hybrid DFT (HSE06) gives orthorhombic Lu₇O₁₂Y (I2₁2₁2₁) a high-frequency dielectric constant of 3.62, a refractive index n of 1.90, a birefringence δ of 0.002, a normal-incidence reflectance below the band gap of 0.097 and an electronic contribution to the polarizability of 31.2 Å³ per formula unit.
DFT (r2SCAN) predicts that corundum-type In₂O₃ has a hole Fröhlich coupling constant of 4.1 and an electron Fröhlich coupling constant of 0.87.
r²SCAN+SOC gives electrons in Ca2HfZrO6 (P21/c) a Seebeck coefficient α for a doping density of 1e+18/cm³ at 600 K of -643 uV/K, a Seebeck coefficient α for a doping density of 1e+19/cm³ at 600 K of -447 uV/K, a Seebeck coefficient α for a doping density of 1e+20/cm³ at 600 K of -265 uV/K and a Seebeck coefficient α for a doping density of 1e+21/cm³ at 600 K of -133 uV/K.
r²SCAN+SOC predicts that holes in trigonal Ge₂La₃O₁₄SbZn₃ (P321) (remark: The holes are so heavy that they may hop rather than move in bands, which the calculation assumes) has a Seebeck coefficient α for a doping density of 1e+18/cm³ at 900 K of 835 uV/K, a Seebeck coefficient α for a doping density of 1e+19/cm³ at 900 K of 637 uV/K, a Seebeck coefficient α for a doping density of 1e+20/cm³ at 900 K of 439 uV/K and a Seebeck coefficient α for a doping density of 1e+21/cm³ at 900 K of 241 uV/K.
DFT (r2SCAN) predicts that AlSiCN (P3m1) has a distance to the convex hull of 38 meV per atom, an E_coh of 6.09 eV atom⁻¹ and a mass density of 3.24 g/cm3.
HSE06+SOC gives electrons in the conduction band of orthorhombic BaMo₂O₁₁Se₂ (Cmc2₁) a Seebeck coefficient α for a doping density of 1e+18/cm³ at 300 K of -625 uV/K, a Seebeck coefficient α for a doping density of 1e+19/cm³ at 300 K of -427 uV/K, a Seebeck coefficient α for a doping density of 1e+20/cm³ at 300 K of -234 uV/K and a Seebeck coefficient α for a doping density of 1e+21/cm³ at 300 K of -67 uV/K.
DFT (r2SCAN) predicts that La3YTi4O14 (R-3m) (remark: has imaginary modes; without LO-TO splitting) has an ω_max(Γ) of 735 cm⁻¹.
r²SCAN+U predicts that MgV2O4 (Cm) (remark: without LO-TO splitting) has an ω_max(Γ) of 685 cm⁻¹.
DFT (r2SCAN) predicts that orthorhombic ordered Ge₀.₅Si₀.₅ (Pmma) has a ⟨ħω_LO⟩ of 17 meV.
DFT (r2SCAN) gives PbB4O7 (Pmn21) (at 600 K) a Λ_median of heat-carrying phonons of 3.7 nm, a median group velocity vg of the heat carriers of 2.8 km s⁻¹ and a τ_median of heat-conducting phonons of 1.1 ps.
DFT (r2SCAN) predicts that trigonal F₉Ga₂In (P321) has a maximum phonon frequency of 655 cm⁻¹, a frequency of the highest longitudinal optical (LO) mode at the Γ point of 655 cm⁻¹, a phonon band center of 298 cm⁻¹, a Debye temperature θD from the average phonon frequency of 572 K, a maximum phonon gap of 18 cm⁻¹ and a zero-point vibrational energy (ZPVE) of 55.4 meV per atom.
r²SCAN+rVV10 and r²SCAN gives wurtzite InP (P6₃mc) an elastic modulus c11 of 119 GPa, an elastic modulus c12 of 52.2 GPa, an elastic modulus c13 of 38.8 GPa, an elastic modulus c33 of 139 GPa and an elastic modulus c44 of 27.6 GPa.
r²SCAN+U gives fayalite (Fe₂O₄Si) (600 K) a lattice heat conductivity of 2.3 W/m-K, a kL (no isotope scattering) of 2.3 W/m-K, a κ_lat (grain size 100 nm) of 2.2 W/m-K, a phonon thermal diffusivity Dph of 0.69 mm²/s, a constant-volume heat capacity of 3.38 MJ/(m³ K) and a specific-heat-weighted anharmonic phonon linewidth in percent of frequency of 6.7.
r²SCAN+rVV10 predicts that monoclinic CrSe₄Te₂W₂ (Pc) (600 K) (remark: metallic, and in good metals electrons carry most of the heat; the lattice part leaves out scattering by electrons, so may be too high) has an a-axis κph within one 100 nm crystallite of 0.35 W/m-K, a κL along b in a single 100 nm grain of 9.7 W/m-K and a lattice thermal conductivity κL of an individual 100 nm crystallite along the c axis of 9.7 W/m-K.
r²SCAN+SOC gives holes in M-Nb₂O₅ (I4/mmm) (remark: The holes are so heavy that they may hop rather than move in bands, which the calculation assumes) a Seebeck coefficient α for a doping density of 1e+18/cm³ at 300 K of 753 uV/K, a Seebeck coefficient α for a doping density of 1e+19/cm³ at 300 K of 555 uV/K, a Seebeck coefficient α for a doping density of 1e+20/cm³ at 300 K of 358 uV/K and a Seebeck coefficient α for a doping density of 1e+21/cm³ at 300 K of 168 uV/K.
HSE06+SOC predicts that holes in mixed-valence perovskite AuCl₃Cs has a Seebeck coefficient α for a doping density of 1e+18/cm³ at 300 K of 487 uV/K, a Seebeck coefficient α for a doping density of 1e+19/cm³ at 300 K of 293 uV/K, a Seebeck coefficient α for a doping density of 1e+20/cm³ at 300 K of 125 uV/K and a Seebeck coefficient α for a doping density of 1e+21/cm³ at 300 K of 31 uV/K.
DFT (r2SCAN) predicts that hexagonal AlMgS₇Y₃ (P6₃) has a highest longitudinal piezoelectric constant e of 0.97 C m⁻², a piezoelectric coefficient d33 maximized over crystal orientation of 9.8 pC/N, a maximum shear piezoelectric coefficient d of 8.6 pC/N, a magnitude of dh of 7.3 pC/N, a maximum longitudinal piezoelectric voltage coefficient of 70.7 mV m/N and a max. thickness-mode k² of 6.2 %.
DFT (r2SCAN) predicts that orthorhombic BaZn₅ (Cmcm) has a bulk resistivity at room temperature of 33.0 uOhm cm.
DFT (r2SCAN) gives cubic Au₃Sb₄Y₃ (I4̄3d) a frequency of the most intense Raman mode of 147 cm⁻¹, a percentage share of the strongest Raman line in the spectrum's area of 28, a scattering efficiency per unit path length and solid angle of the strongest Raman peak of 34000 ×10⁻⁹ per cm per sr, a differential Raman cross section per unit volume summed over all lines of 120000 ×10⁻⁹ per cm per sr and an average electronic dielectric constant of 22.62.
r²SCAN+SOC predicts that orthorhombic BaCuErS₃ (Cmcm) has an undoped conductivity σ along lattice vector a divided by scattering time τ at 900 K of 0.0019 ×10¹⁸ per Ω m s, a conductivity-to-relaxation-time ratio (undoped, b direction, 900 K) of 0.00075 ×10¹⁸ per Ω m s and an intrinsic electrical conductivity in the c direction divided by the relaxation time at 900 K of 0.00076 ×10¹⁸ per Ω m s.
r²SCAN+rVV10 predicts that monoclinic BiCdClO₂ (P2₁/m) (300 K) has an a-axis κph within one 100 nm crystallite of 0.82 W/m-K, a κL along b in a single 100 nm grain of 3.2 W/m-K and a lattice thermal conductivity κL of an individual 100 nm crystallite along the c axis of 1.8 W/m-K.
DFT (r2SCAN) predicts that tetragonal CoNiSi₄ (P4/mmm) has a temperature coefficient of resistance (TCR) at 300 K of 0.43 % per K, a resistivity ρ at T = 77 K of 0.50 uOhm cm, a resistivity of a 8 nm nanowire along the most favorable of the three axes at 300 K of 23 uOhm cm, a current-weighted carrier mean free path ℓ (300 K) of 24 nm, a Drude lifetime τD at T = 300 K of 23 fs and a κel at 300 K from the Wiedemann–Franz relation of 120 W/m-K.
r²SCAN+U predicts that O 1s core electrons in hexagonal NiO₃Sr has a BE relative to the VBM of 527.98 eV.
HSE06+SOC predicts that electrons in Pb2As3O6Br (P21/m) has a peak thermoelectric power factor per relaxation time at 300 K of 6.7 ×10¹⁰ W/(m K² s), a peak thermoelectric power factor per relaxation time at 600 K of 13 ×10¹⁰ W/(m K² s) and a peak thermoelectric power factor per relaxation time at 900 K of 15 ×10¹⁰ W/(m K² s).
DFT (r2SCAN) gives cubic H₄MgNiSr (P2₁3) (remark: signs depend on the cell's orientation) a piezoelectric polarisation per unit strain, e14 of -0.19 C m⁻².
DFT (r2SCAN) predicts that monoclinic B₃NdO₆ (C2/c) (300 K) has an a-axis κph within one 100 nm crystallite of 5.8 W/m-K, a κL along b in a single 100 nm grain of 2.7 W/m-K and a lattice thermal conductivity κL of an individual 100 nm crystallite along the c axis of 3.1 W/m-K.
DFT (r2SCAN) gives MgCd4Se5 (R3m) a n (E ⊥ c) of 2.447 and a refractive index for light polarized along the c axis of 2.424.
r²SCAN+SOC predicts that electrons in the conduction band of cubic ordered Mg₀.₇₅Hg₀.₂₅S (P4̄3m) has a peak relaxation-time-normalized power factor at 600 K with S at least 100 μV K⁻¹ in absolute value of 5.4 ×10¹⁰ W/(m K² s) and a peak relaxation-time-normalized power factor at 900 K with S at least 100 μV K⁻¹ in absolute value of 10 ×10¹⁰ W/(m K² s).
r²SCAN+rVV10 predicts that chalcopyrite AgInSe₂ (I4̄2d) has a constant-volume specific heat (Cv, 298 K) of 0.252 kJ/(kg K).
DFT (r2SCAN) predicts that hexagonal AuGeY (P6₃mc) has a vibrational free energy F_vib at T = 50 K of 22 meV per atom, a vibrational free energy F_vib at T = 100 K of 16 meV per atom, a vibrational free energy F_vib at T = 200 K of -10 meV per atom, a vibrational free energy F_vib at T = 298 K of -48 meV per atom, a vibrational free energy F_vib at T = 600 K of -207 meV per atom and a vibrational free energy F_vib at T = 1000 K of -477 meV per atom.
PBEsol+SOC gives hexagonal PaPt₃ (P6₃/mmc) a Drude plasma frequency in the a direction of 3.2 eV and a Drude plasma energy ħω_p in the c direction of 2.9 eV.
r²SCAN+SOC predicts that holes in orthorhombic SnSr₂ (Pnma) (remark: The undoped crystal's own electrons and holes change the coefficient by 10 μV/K or more up to 10¹⁸ per cm³ at 600 K and up to 10¹⁹ at 900 K, and the second set's often at heavier doping and lower temperature too. Those values, of which some even have their sign reversed, hang on the gap, and on giving electrons and holes the same relaxation time. r2SCAN usually makes a gap too narrow. HSE06 gives these bands a gap of 0.57 eV) has a Seebeck coefficient α for a doping density of 1e+18/cm³ at 300 K of 458 uV/K, a Seebeck coefficient α for a doping density of 1e+19/cm³ at 300 K of 264 uV/K, a Seebeck coefficient α for a doping density of 1e+20/cm³ at 300 K of 102 uV/K and a Seebeck coefficient α for a doping density of 1e+21/cm³ at 300 K of 32 uV/K.